Li2CaI4 (C2/m) / HSE / a 14.97 angstrom / lattice constant b 4.622 angstrom / c 7.775 angstrom / crystallographic density Dx 3.558 g cm⁻³ / average nearest-neighbour interatomic distance 2.803 angstrom / β (conventional cell) 103.1 degrees